First-principles data

SiO2/Si0.75Ge0.25(001) stack with the Si0.75Ge0.25 coherently strained to silicon, model's 12 Si atoms bonded to four Si in the Si0.75Ge0.25 in a stack
functional: PBEsol on HSE06 geometries
remark: atoms' shifts narrowly missed their lab check; one small model of the interface; the alloy is an ordered stand-in; the frozen core made Si's shifts 12% too large in test molecules
average initial-state silicon 2p core-level binding energy shift with respect to the mean line position within the Si0.75Ge0.25: -0.28 eV
lowest initial-state shift ΔEB of the Si 2p level relative to its mean in the interior of the Si0.75Ge0.25: -0.53 eV
highest initial-state contribution to the Si 2p XPS shift from the mean line inside the Si0.75Ge0.25: -0.06 eV

In-Ga-Zn oxide (amorphous, 4:2:3 metal atomic ratio), In atom (bonded to 5 O at 2.01 to 2.33 Å), defect-free, quenched sample 1
functional: LAK on r2SCAN geometries
remark: such values missed their lab check, which had only other elements; a learned potential made the glass; the sign means little, as η is near 1
¹¹⁵In NQCC (C_Q): -272 MHz

gaseous HfCl2, name: hafnium dichloride
functional: CCSD(T)//ωB97X-D3(BJ)
remark: not checked against measurements; spin-contaminated
vertical IE: 8.15 eV
adiabatic ionisation potential (AIP): 7.61 eV
EA_vert: 1.24 eV
adiabatic electron affinity: 1.35 eV

Σ5 (310)[001] symmetric tilt grain boundary in fcc Ag, pulled along its normal at 0 K with the lateral lattice held, 40-site bicrystal 4.1 Å across at its narrowest with boundaries 13 Å apart, 450 eV cutoff, strain counted from the clean bicrystal's length, tension positive
functional: r2SCAN meta-GGA
normal stress under 14.25% tensile strain: 9.4 GPa